PBE0-D3(BJ) on r²SCAN+rVV10 geometries run on a-SiOCN (11 at.% H, Si40O40N18C10H14 supercell), one Kr atom (remark: not checked against measurements; the glass is a bond-switching model) finished: median of ETS − E_gas for permeation over 5 cells (TS: highest point of the easiest path through the glass, gas: free-gas reference state) = 1.41 eV, median diffusion activation energy ED (5 cells, maximum along the most favourable pathway through the glass, measured from the most stable site) = 1.76 eV
PBEsol (partly with r²SCAN force constants) + T-matrix and Boltzmann transport run on rutile SnO2 (P42/mnm), interstitial Fe, charge +3, 5 unpaired electrons, no free-carrier scattering, 1e20 defects/cm³ (remark: the same calculation in r2SCAN missed its lab check on dopants that give free carriers; the defect's scattering is probably a little low; leaves out scattering by the defect's spin or reorientation; rough, as an atom is too loosely held to be harmonic) finished: in-plane (⊥ c) lattice thermal conductivity at room temperature = 18.7 W/(m·K), κL ∥ c at room temperature = 29.1 W/(m·K)
HSE06 on r²SCAN geometries run on β-Ga2O3 (space group C2/m) doped with 1.6×10²¹ cm⁻³ W (4.17% substitution on the Ga sublattice), periodic array of neutral dopants, site beside 6 O, at the undoped r2SCAN lattice, site symmetry m, no spin-orbit coupling (remark: not checked against measurements) finished: electron–dopant scattering potential (rms matrix element × cell volume) for states 0.67 Å⁻¹ apart and 1.21 eV from the band edge = 52 eV Å³
RPBE ΔSCF on r²SCAN+rVV10 geometries run on pristine RuAl (110) facet, C atom (bonded to 3 H and N; one of 3 alike) of intact adsorbed NMe3, coverage 1.00 per nm² (remark: not checked against measurements) finished: core-level C 1s binding-energy shift (relative to C bonded to 3 H and N in gaseous NMe3, after adding the adsorbate-free surface's work function) = -0.90 eV
B2GP-PLYP-D3(BJ)//ωB97X-D3(BJ) run on removal of one chlorine atom from an isolated InCl3(AsH3) molecule to leave InCl2(AsH3) (remark: not checked against measurements) finished: bond strength (BDE, 0 K) = 3.87 eV
RPBE on r²SCAN geometries run on scandium trialuminide (Pm-3m, No. 221), vacancy-mediated Mg diffusion, on Al's site, paired with a vacancy of Al, rich limits set by the pure elements or spontaneous vacancies, ignoring other compounds (remark: the same calculation in r2SCAN missed its lab check; diffusion in real samples may be far faster) finished: Q with thermal equilibrium vacancies (Al-rich limit) = 2.32 eV, Q with thermal equilibrium vacancies (Sc-rich limit) = 1.73 eV
RPBE-D3//r²SCAN+rVV10 run on adsorbed O3 on amorphous SiO2 at an OH coverage of 4.1 groups per nm², coverage 0.69 per nm², intact (remark: the same calculation in r2SCAN+rVV10 missed its lab check; one small patch, and a learned potential made the glass; the surface is metastable, as it has a lower form) finished: electronic adsorption energy ΔE_ads, exothermic negative = -0.28 eV
RPBE ΔSCF on r²SCAN+rVV10 geometries run on bare Mo(110), F atom (bonded to 3 Mo of the surface) of the adsorbed product of the step WF5* → WF4* + F* (earlier: WF6 dissociates at its bond to F), coverage 0.89 per nm² (remark: its lab check passed, but had no case like this; the product may have lower forms) finished: F 1s binding energy (referenced to the Fermi level, calibrated to one measured line) = 684.60 eV
scalar-relativistic MP2 run on neutral O atom interacting with a neutral Ca atom in vacuum, lowest electronic state found, relative to the separate atoms (remark: not checked against measurements) finished: interaction energy at a separation of 0.35 Å = 1031.4 eV, interaction energy at a separation of 0.4 Å = 752.3 eV, interaction energy at a separation of 0.45 Å = 565.7 eV, interaction energy at a separation of 0.5 Å = 427.8 eV, interaction energy at a separation of 0.6 Å = 238.2 eV, interaction energy at a separation of 0.7 Å = 131.2 eV
r²SCAN+rVV10 run on one Fe atom on a free-standing trigonal-prismatic (1H) WSe2 monolayer missing two adjacent Se atoms from its upper face, at the transition state for passing through finished: E_def of the sheet = 4.33 eV
r²SCAN ΔSCF on r²SCAN+rVV10 geometries run on Ir(111) slab with a p(2×2) array of O adatoms in threefold fcc positions (¼ monolayer), C atom (bonded to H, O and 2 C) of intact adsorbed iPrOH, coverage 0.98 per nm² finished: C 1s binding energy (referenced to the Fermi level, calibrated to one measured line) = 286.11 eV
r²SCAN run on amorphous In-Zn-O with In:Zn = 1:1, Zn atom (bonded to 4 O; 2.62 Å from the defect) (the higher in coupling of 2 such) at interstitial H (charge +1; as a hydroxyl; nearest metals Zn at 2.5 Å, Zn at 2.6 Å, Zn at 2.6 Å, Zn at 2.7 Å and Zn at 2.7 Å) (remark: such values missed their lab check; a learned potential made the glass; the structure isn't a minimum in HSE06; includes a lasting rearrangement of the glass) finished: ⁶⁷Zn NQCC (C_Q) = 23.5 MHz, EFG tensor asymmetry = 0.38
HSE06 ΔSCF on r²SCAN geometries run on silicon, nearest-neighbor As_Si–Si_i pair, charge +1, atom: As with 5 Si at 2.36 to 3.00 Å, part of the defect (remark: such values missed their lab check; one k-point can split like atoms by about 0.3 eV) finished: As 3d binding energy minus that of arsenic substituting for silicon in charge state +1 = -0.59 eV
r²SCAN run on w-GaN with Be at 12.5% of the metal sites and charge-balancing vacancies at 4.17% of the N sites, stress-free, one quasi-random Ga42Be6N46 cell, single domain (remark: the same calculation in r2SCAN+rVV10 missed its lab check) finished: d33 = 2.5 pm/V, d31 = -1.4 pm/V, d15 = -2.9 pm/V, d33,f piezo coefficient of a clamped thin film (c-axis direction) = 1.86 pm/V
r²SCAN+rVV10 run on 2-atom W nanocluster on the (0001) face of 4H-SiC, with one hydrogen atom bound to each outermost silicon atom, lowest form found, including any reaction with the surface (remark: it reacts with the surface, and a lower structure may well be missing) finished: smallest W-W separation within the cluster = 2.47 angstrom, shortest distance to a surface H atom = 1.70 angstrom, Bader net charge on the supported cluster (positive = electron-deficient) = 1.64 e, cluster net spin magnetic moment from Hirshfeld analysis = 0.0 μB, energy to detach the cluster from the support with its shape held frozen (positive if bound) = 5.62 eV
HSE06 run on aluminum arsenide, Rh_Al, with the pure elements as reservoirs (remark: a hybrid suits this metal reservoir poorly; not checked against measurements) finished: midgap formation energy = 2.08 eV, favored charge state for the Fermi level at the gap center = 0.00 e, E_f(q = +1, EF = E_VBM) = 1.54 eV, E_f(q = 0, EF = E_VBM) = 2.08 eV, E_f(q = -1, EF = E_VBM) = 3.35 eV, E_f(q = -2, EF = E_VBM) = 5.37 eV